Computed values

According to DFT (r2SCAN), the V_Si–F complex in IrSi (space group Pnma) (fluorine with 4 Ir in its first coordination shell) has a closest F-Ir contact of 2.14 Å and an off-center displacement of F from the vacancy at the nearest ideal Si site of 0.46 Å.